Formula, Space group, Functional, ΔE_f [eV per atom]
Pt₃IrO₈, #186, r²SCAN, -0.59
Au₄GaSn₂Sb, #10, r²SCAN, -0.07
SnAs₂Te₄, #166, r2SCAN+rVV10, -0.06
C₁₄H₁₀Br₂Cu₂N₄, #14, r2SCAN+rVV10, 0.02
RbMn2PuI8, P-3, r2SCAN+U, -1.17
TlHoCoCl₆, #149, r2SCAN+U+rVV10, -1.75
TiGeSe₃, #2, r2SCAN+rVV10, -0.81
Ca3MgTe4, Cmmm, r2SCAN+rVV10, -1.67
BaNiSn₂, #65, r²SCAN, -0.49
K₃Ce₃TiS₈, #166, r2SCAN+rVV10, -1.96
La₂MnPt₇P₃, #119, r²SCAN, -1.08
Y₃Ga₂Ge₃, #108, r²SCAN, -0.80
CoRhAl₂, #123, r²SCAN, -0.84
Na₂TiVO₅, #36, r2SCAN+U, -2.61
BaCa₂Zn₃, #123, r²SCAN, -0.19
Ca₂IrPd₃Ge₄, #115, r²SCAN, -0.70